Computed values

Formula & Space group & System & Theory & Result \\
\hline
TmNiSn & Pnma & (210) surface, no spin & DFT (r2SCAN) & workfunction 3.8 eV \\
ZnSnF$_6$ & R-3, no. 148 & - & r2SCAN+rVV10 & heat of formation -2.7 eV/atom \\
NiHf2N2 & P-3m1 & - & DFT (r2SCAN) & bulk modulus 137 GPa \\
chalcopyrite NaPN$_2$ & - & - & hybrid DFT (HSE06) & calculated energy band gap 6.2 eV \\
Y$_3$CoAl$_3$ & Cmcm, no. 63 & - & DFT (r2SCAN) & bulk modulus 71 GPa \\
CaIr$_2$Ge$_2$ & I4/mmm, no. 139 & - & DFT (r2SCAN) & mass density 10.56 g/cm³; signed distance to the hull of all other phases (positive above) -99 meV per atom; cohesive energy E$_c$ 5.55 eV/atom; DOS at the Fermi level 0.25 per eV per atom \\
CaCoSi$_2$ & P2$_1$/m, no. 11 & - & DFT (r2SCAN) & calculated energy band gap 0.0 eV \\
Ti5O2 & C2/c & - & DFT (r2SCAN) & mass density 4.98 g/cm³; signed distance to the hull of all other phases (positive above) 15 meV per atom; cohesive energy E$_c$ 5.87 eV/atom; DOS at the Fermi level 0.39 per eV per atom \\
CuC$_5$H$_6$O$_4$·H$_2$O & P2$_1$/c, no. 14 & - & r2SCAN+U+rVV10 & shear modulus of elasticity 12 GPa; elastic modulus 32 GPa \\
V3Cr2B6 & Cmmm & (101) surface, no spin & DFT (r2SCAN) & specific surface energy 3.1 J/m² \\
CaCu$_3$Ge$_4$O$_{12}$ & Im-3, no. 204 & - & r2SCAN+U+rVV10 & bulk modulus 241 GPa \\
Ta$_2$V$_3$B$_6$ & Cmmm, no. 65 & (111) face & DFT (r2SCAN) & specific surface energy 3.1 J/m² \\